DFT results

formula  case  theory  remark  result
surface reaction SiH₃Br(a) → SiH₂Br(a) + H(a) on the Si termination of HfSi(210) (unit cell axes b < c < a)  -  rev-vdW-DF2  this method missed its lab check; it probably has a faster way to split  reaction barrier measured from the adsorbed reactant 0.35 eV; TS energy vs. gas-phase reactant -1.41 eV
Br-transfer step from adsorbed SiH₂Br₂ to the Mo(111) surface, SiH₂Br₂* → SiH₂Br* + Br*  -  rev-vdW-DF2  this method missed its lab check; it probably has a faster way to split; the saddle is mainly another motion than the bond's breaking; further bonds break past the saddle  reaction barrier measured from the adsorbed reactant 0.02 eV; TS energy vs. gas-phase reactant -0.87 eV
dissociation of adsorbed CH₃CH₂I into adsorbed C₂H₅ and I on F-precovered Ir(111) (11.6 F atoms per nm²)  1.03 nm² cell  RPBE//rev-vdW-DF2  -  reaction barrier measured from the adsorbed reactant 0.58 eV; reverse activation barrier from the separately adsorbed products 1.19 eV; transition-state destabilisation relative to the clean surface, both energies referenced to the gas (positive = less stable) -0.68 eV
scission of surface-bound RuH(PF₃)₄ into surface-bound RuH(PF₃)₃ and PF₃ on the Al/Ru termination of RuAl(110)  -  RPBE//rev-vdW-DF2  a lower path, on which other bonds change too, may exist  reaction barrier measured from the adsorbed reactant 0.24 eV
Rh(acac)(CO)₂* → Rh(CO)₂* + acac* on Rh(111) with 15.9 Zn per nm² preadsorbed  1.57 nm² cell, acac: acetylacetonate  rev-vdW-DF2  this method missed its lab check on clean surfaces' barriers; the saddle is mainly another motion than the bond's breaking  reaction barrier measured from the adsorbed reactant 0.20 eV; TS energy vs. gas-phase reactant -0.66 eV
Ru(tmm)(CO)₃* → Ru(CO)₃* + tmm* on Ru(101̄5) at a precoverage of 8.9 O per nm²  1.69 nm² cell, tmm: trimethylenemethane  RPBE//rev-vdW-DF2  the layer rearranges into a higher form than its reference, and a lower one may exist; an adsorbed state may be short-lived; the layer has a lower arrangement that the search missed; the search may have missed a lower arrangement of the layer  reaction barrier measured from the adsorbed reactant 0.95 eV
the reaction SiHCl3* → SiHCl2* + Cl* on Ni-terminated δ-Ni2Si(100) (axes b < a < c) precovered with 2.9 CH2CHCH2 per nm²  1.05 nm² cell  RPBE//rev-vdW-DF2  the layer rearranges into a higher form than its reference, and a lower one may exist; a pose with a barely broken bond is lower; an adsorbed state may be short-lived; the barrier may be too high, as the path starts above the reactants' lowest state; the reactant is unbound in this method, so this means little  reaction barrier measured from the adsorbed reactant 0.42 eV
the reaction CH3CCHCCH2* → CH2CCH* + CH3C* on Al/Cu-terminated θ-CuAl2(101)  -  r2SCAN+rVV10//rev-vdW-DF2  the same calculation in rev-vdW-DF2 missed its lab check; the surface itself rearranges; a much lower path may exist  reaction barrier measured from the adsorbed reactant 1.83 eV
Al(CH₃CH(CH₂)CH₃)3* → Al(CH₃CH(CH₂)CH₃)2* + CH₃CH(CH₂)CH₃* over NiAl(110), Al/Ni-terminated, at 1.8 preadsorbed PF₃ per nm²  1.64 nm² cell  r2SCAN+rVV10//rev-vdW-DF2  the same calculation in rev-vdW-DF2 missed its lab check on clean surfaces' barriers; an adsorbed state may be short-lived; the saddle has no imaginary mode on a rigid slab  reaction barrier measured from the adsorbed reactant 0.14 eV
dissociation of adsorbed SiHCl₃ into adsorbed SiHCl₂ and Cl on the Si-terminated C54-TiSi₂(111) surface precovered with 8.8 CH₃/nm²  1.36 nm² cell  optB88-vdW//rev-vdW-DF2  the same calculation in rev-vdW-DF2 missed its lab check on clean surfaces' barriers; the surface itself rearranges; the layer rearranges into a higher form than its reference, and a lower one may exist; may include a further rebuilding of the surface; a lower path may have been missed  reaction barrier measured from the adsorbed reactant 2.25 eV; TS energy vs. gas-phase reactant 1.75 eV
HI* dissociation to H* and I* on the Al-terminated Ni₂Al₃(101̄1) surface  -  RPBE//rev-vdW-DF2  the saddle is mainly another motion than the bond's breaking  reaction barrier measured from the adsorbed reactant 0.05 eV; TS energy vs. gas-phase reactant -0.01 eV
decomposition of Al(CH₃)₂Cl* to Al(CH₃)Cl* + CH₃* on Br-covered Al/Sc-terminated Al₃Sc(111) at 7.7 Br/nm²  1.16 nm² cell  rev-vdW-DF2  this method missed its lab check on clean surfaces' barriers  reaction barrier measured from the adsorbed reactant 1.82 eV; TS energy vs. gas-phase reactant 1.33 eV
CH₃CH(CH₃)NC(CH₂)NC(CH₃)CH₃* → CH₃CH(CH₃)NC(CH₂)NC(CH₂)CH₃* + H* on Al/Cu-terminated η2-CuAl(001) (axes b < c < a)  -  RPBE//rev-vdW-DF2  the barrier may be far too high, as the path may not begin at the reactant's lowest pose  reaction barrier measured from the adsorbed reactant 0.78 eV
CHOH* → HCO* + H* on the Si-terminated Mo₅Si₃(110) surface  -  optB88-vdW//rev-vdW-DF2  the same calculation in rev-vdW-DF2 missed its lab check  reaction barrier measured from the adsorbed reactant 0.81 eV
loss of one I from adsorbed SiIOC(CH₃)(CHC(CH₃)(O)) to adsorbed SiOC(CH₃)(CHC(CH₃)(O)) plus adsorbed I on Ni/Si-terminated NiSi(010) in the b < a < c setting  -  rev-vdW-DF2  this method missed its lab check; the saddle has no imaginary mode on a rigid slab  reaction barrier measured from the adsorbed reactant 0.75 eV
bond cleavage in adsorbed SiBr₂I yielding SiBrI* + Br* on the Mo/Si termination of tetragonal MoSi₂(110)  -  optB88-vdW//rev-vdW-DF2  the same calculation in rev-vdW-DF2 missed its lab check  reaction barrier measured from the adsorbed reactant 0.06 eV
the reaction Si3H8* → SiH3SiHSiH3* + H* on Co/Si-terminated CoSi(100) precovered with 3.4 CO per nm²  1.17 nm² cell  RPBE//rev-vdW-DF2  it may split as it lands; the barrier may be too low, as DFT didn't follow the whole path; the top lies below the separated reactants or products  reaction barrier measured from the adsorbed reactant -0.06 eV
decomposition of chemisorbed or physisorbed HCHO to surface-bound CH₂ and O on Hf/N-terminated HfN(100)  -  optB88-vdW//rev-vdW-DF2  the same calculation in rev-vdW-DF2 missed its lab check  reaction barrier measured from the adsorbed reactant 0.90 eV; TS energy vs. gas-phase reactant -1.65 eV
cyclo[CCHCH(O)CHCH]_ad → CHCCHCHCHO_ad on the (111) surface of Pt  -  RPBE//rev-vdW-DF2  -  reaction barrier measured from the adsorbed reactant 0.79 eV
SiH₃CH₃* dissociation to CH₃* and SiH₃* on the Si-terminated NiSi₂(111) surface at a precoverage of 15.6 Ni nm⁻²  1.15 nm² cell  rev-vdW-DF2  this method missed its lab check on clean surfaces' barriers  reaction barrier measured from the adsorbed reactant 0.78 eV; reverse activation barrier from the separately adsorbed products 0.53 eV; TS energy vs. gas-phase reactant -0.83 eV
Al(CH₃)₂Cl(ads) → Al(CH₃)Cl(ads) + CH₃(ads) on IrAl(110) (Al/Ir termination, Al precoverage 3.9 nm⁻²)  1.02 nm² cell  RPBE//rev-vdW-DF2  it may split as it lands; the saddle is mainly another motion than the bond's breaking; further bonds break past the saddle  reaction barrier measured from the adsorbed reactant 0.62 eV
dissociation of adsorbed MoOCl₄ into MoOCl₃* and Cl* on Si-terminated Mo₃Si(110) bearing 3.0 N(CH₃)₂ per nm²  1.35 nm² cell  RPBE//rev-vdW-DF2  the layer rearranges into a higher form than its reference, and a lower one may exist  reaction barrier measured from the adsorbed reactant 0.39 eV; TS energy vs. gas-phase reactant -0.42 eV; transition-state destabilisation relative to the clean surface, both energies referenced to the gas (positive = less stable) 1.20 eV
the reaction SiH3OCH(CH3)2* → CH3CH(CH3)O* + SiH3* on Si/Ti-terminated Ti5Si3(0001)  -  RPBE//rev-vdW-DF2  the program warned about an electronic state; the barrier may be too low, as DFT didn't follow the whole path; it probably has a faster way to split  reaction barrier measured from the adsorbed reactant 0.28 eV; TS energy vs. gas-phase reactant -1.45 eV
reaction CoCp(CO)2* → Co(cyclo[CCHCHCHCH])(CO)2* + H* on Si-terminated CoSi2(111) precovered with 2.0 (Cp) per nm²  1.49 nm² cell  optB88-vdW//rev-vdW-DF2  the same calculation in rev-vdW-DF2 missed its lab check on clean surfaces' barriers; the layer rearranges into a higher form than its reference, and a lower one may exist; the search may have missed a lower arrangement of the layer  reaction barrier measured from the adsorbed reactant 0.99 eV; TS energy vs. gas-phase reactant -0.37 eV; transition-state destabilisation relative to the clean surface, both energies referenced to the gas (positive = less stable) -0.01 eV
Si₂H₆* → 2 SiH₃* on Si-terminated TaSi₂(101̄2) with 11.8 nm⁻² of preadsorbed Si  1.53 nm² cell  r2SCAN+rVV10//rev-vdW-DF2  the same calculation in rev-vdW-DF2 missed its lab check on clean surfaces' barriers  reaction barrier measured from the adsorbed reactant 1.00 eV; reverse activation barrier from the separately adsorbed products 2.64 eV; TS energy vs. gas-phase reactant 0.54 eV